{"formula": "reaction Rh(acac)(cod)* → Rh(CH3C(O)CHC(CH2)O)(cod)* + H* on Rh(211) precovered with 4.5 Si per nm²", "case": "1.78 nm² cell, acac: acetylacetonate, cod: 1,5-cyclooctadiene", "xc": "harmonic transition-state theory on r²SCAN+rVV10//rev-vdW-DF2", "remark": "the same calculation in rev-vdW-DF2 missed its lab check on clean surfaces' barriers; the slab's lower magnetic state isn't used; may be too fast, as any rise to the separated fragments isn't counted", "log10 of the forward rate constant in s⁻¹ at 200 °C": 6.6, "log10 of the forward rate constant in s⁻¹ at 300 °C": 7.7, "log10 of the forward rate constant in s⁻¹ at 400 °C": 8.5, "log10 of the reactive sticking probability at 300 °C": 0.0}
{"formula": "β-Ga2O3", "sg": "C2/m", "case": "C–Fe complex (C(O)–Fe(Ga)), lowest formation energy configuration for each q", "xc": "DD-r²SCAN", "remark": "not checked against measurements", "Ω_rel for q = +1 with E_F at the valence-band maximum [Å3]": 6.5, "relaxation volume for q = +1, E_F at the CBM [Å3]": 13.6}
{"formula": "isolated W adatom on Al(111) with 25% Cu in the top layer", "xc": "r²SCAN+rVV10", "remark": "the added element's arrangement is assumed", "adatom–Al bond length (shortest) at the lowest-barrier diffusion transition state [Å]": 2.45, "transition-state height above the clean surface's topmost atom, for the lowest-barrier hop [Å]": 1.62, "unsigned Hirshfeld spin moment of the adatom in the transition state for the easiest hop [μB]": 2.50}
{"formula": "uncovered (0001) face of ruthenium", "case": "gain peak (mostly the C-H stretch of CH3 bonded to N; the highest in wavenumber of 4 such) in the infrared difference spectrum (after less before, reacting groups only, field normal to the surface, 20 cm-1 line width) of the step Ta(NMe2)5 → Ta(NMe2)4* + NMe2*, cell area 1.0 nm²", "xc": "r²SCAN+rVV10", "remark": "such values missed their lab check in r2SCAN+rVV10; the product may have lower forms", "harmonic frequency ω [cm-1]": 3106}